double perovskite tricalcium tungstate
functional: r2SCAN+rVV10
bulk modulus: 136 GPa

HgPtO2 (space group P2_1/c, #14)
functional: r²SCAN
bulk modulus: 113 GPa

BaSrRhTaO6 (space group F-43m)
functional: r²SCAN
bulk modulus: 184 GPa

HgIn14Se14 (space group R3, #146)
functional: r2SCAN+rVV10
bulk modulus: 21 GPa

KBa7In4Nb4O24 (space group P-43m)
functional: r²SCAN
bulk modulus: 154 GPa

platinum manganese (MnPt) (space group Pnma, #62)
functional: r²SCAN
bulk modulus: 162 GPa

K4NaInS4 (space group I222)
functional: r2SCAN+rVV10
bulk modulus: 23 GPa

Er3RhB4 (space group Pmmm)
functional: GGA-PBEsol
bulk modulus: 154 GPa

Cd4Te2SeS (space group Pm, #6)
functional: r2SCAN+rVV10
bulk modulus: 48 GPa

KCa4P2I3 (space group R-3m, #166)
functional: r²SCAN
bulk modulus: 31 GPa

Nb6PtCd (space group Pm-3, #200)
functional: r²SCAN
bulk modulus: 188 GPa

Hg3Te2Se (space group C2, #5)
functional: r2SCAN+rVV10
bulk modulus: 24 GPa

Ti9Ta3Sn3C8As3 (space group Pm)
functional: GGA-PBEsol
bulk modulus: 141 GPa

TaW8 (space group R-3)
functional: r²SCAN
bulk modulus: 307 GPa

EuSc22HfTe12S24 (space group Pmm2, #25)
functional: r2SCAN+rVV10
bulk modulus: 55 GPa

KSc2Hf3B8O2 (space group R-3m, #166)
functional: r²SCAN
bulk modulus: 189 GPa